First-principles data

SiO2 on Si0.5Ge0.5(001) strained to the silicon lattice, Si dangling bond (backed by two Si and one Ge, a model of the Pb1 centre) near the interface, 1.0 Å into the Si0.5Ge0.5 from interface 1, total charge 0, reaction: Si• + H2O → Si-OH + H by RPBE + transition-state theory with a kT/h prefactor (remark: one path at one site in one model; the released atom ends up bonded, not free; an end point may not be fully relaxed; the products have a lower arrangement; the end differs between HSE06 and r2SCAN; not checked against measurements) → log10 of the zero-point-corrected reverse rate per second (at 125 °C) 2.0, log10 of the zero-point-corrected reverse rate per second (at 400 °C) 6.7
threefold-coordinated Si atom (O_3≡Si•) near the interface of SiO2 on Si(001) (model 2), 2.6 Å into the amorphous SiO2 from interface 1, total charge 0, reaction: Si• + NH3 → Si-NH2 + H by r²SCAN + transition-state theory with a kT/h prefactor (remark: one path at one site in one model; the bonds that change differ from those named; the released atom ends up bonded, not free; only one step of a longer route, starting from an intermediate; not checked against measurements) → log10 of the zero-point-corrected reverse rate per second (at 125 °C) 1.2, log10 of the zero-point-corrected reverse rate per second (at 400 °C) 6.2
As dangling bond on an As–As pair whose other back-bonds go to two Ga, near the Al2O3/As-terminated GaAs(001) interface, 1.6 Å into the GaAs from interface 2, the lower As-terminated (001) face of GaAs against Al2O3, total charge 0, reaction: As• + NH3 → As-NH2 + H by r²SCAN+rVV10 + transition-state theory with a kT/h prefactor (remark: one path at one site in one model; the released atom ends up bonded, not free; an end point may not be fully relaxed; the bonds that change differ from those named; more than one step, with one saddle converged; not checked against measurements) → log10 of the zero-point-corrected reverse rate per second (at 125 °C) 1.4, log10 of the zero-point-corrected reverse rate per second (at 400 °C) 6.4
regular O atom near the interface of SiO2 on Si0.75Ge0.25(001) strained to Si, 0.5 Å into the amorphous SiO2 from interface 2, total charge +1, reaction: H in a bond of the channel → H on the interface's O by HSE06 + transition-state theory with a kT/h prefactor (remark: one path at one site in one model; an end point may not be fully relaxed; more than one step, with one saddle converged; not checked against measurements) → log10 of the zero-point-corrected reverse rate per second (at 125 °C) 0.4, log10 of the zero-point-corrected reverse rate per second (at 400 °C) 5.7